Calculated properties

Q: What does r2SCAN give for CsGeBrCl2 (P31)?
A: The ion-clamped dielectric constant is 4.16.

As measured, CuFeS2 (chalcopyrite, I-42d) has a formation enthalpy of -186 kJ/mol (298 K).
Q: What does r²SCAN+rVV10 give for CuFeS2 (P-4m2)?
A: The ΔEf is -0.53 eV per atom.

Q: What does r2SCAN give for NaNb3Au2 (P4/mmm)?
A: The density is 9.99 g cm⁻³, the formation energy with respect to competing phases is 107 meV per atom, the cohesive energy is 4.64 eV per atom and the D(EF) is 0.60 per eV per atom.

Q: What does rev-vdW-DF2 give for tungsten sulfoselenide (P-6m2)?
A: The magnetization M is 0.00 μB/atom.

Q: What does r²SCAN+rVV10 give for CaB2S4 (I-4)?
A: The ΔEf is -1.01 eV per atom.

Q: What does r²SCAN+rVV10 give for LuScW2N6 (Cm)?
A: The cell volume per atom is 11.3 Å^3/atom.

Task: estimate the r2SCAN result for sulvanite-type copper niobium sulfide.
Answer: density 4.14 g cm⁻³, formation energy with respect to competing phases -70 meV per atom and cohesive energy 4.46 eV per atom

Q: What does r2SCAN give for K3Li(SO4)2 (P-3m1)?
A: The ΔEf is -2.02 eV per atom.

Task: estimate the r2SCAN result for Na3Sb(AsF6)2F6 (R-3).
Answer: static εr 3.9

Task: estimate the r2SCAN result for 9R-barium germanate (R-3m).
Answer: cell volume per atom 13.1 Å^3/atom

Q: What does optB86b-vdW give for PbHgBr3 (C2/m)?
A: The cell volume per atom is 34.3 Å^3/atom.

Task: estimate the AMSET without the carriers' screening of phonons (r²SCAN's bands fitted to HSE06's, with spin-orbit coupling) result for RbScTe2 (R-3m).
Answer: POP share of the total electron scattering rate at 600 K (pure crystal) 98 %

Task: estimate the r2SCAN result for SrTaN2 (P4/nmm).
Answer: density 7.77 g cm⁻³, formation energy with respect to competing phases 179 meV per atom, cohesive energy 6.01 eV per atom and D(EF) 0.56 per eV per atom

Task: estimate the r2SCAN result for Rh3ZnAl2 (P-3m1).
Answer: magnetization M 0.00 μB/atom

Q: What does the learned potential PET-MAD, at its own relaxed structure and not DFT's give for ScPtGa5 (P4/mmm)?
A: The volume of the structure optimised with an ML potential alone is 17.33 Å^3/atom, the MLIP formation energy of the MLIP-relaxed structure is -0.573 eV per atom and the energy relative to competing phases after MLIP-only relaxation is -5 meV per atom.

Task: estimate the vdW-DF-cx result for KSbS2 (C2/c).
Answer: magnetization M 0.00 μB/atom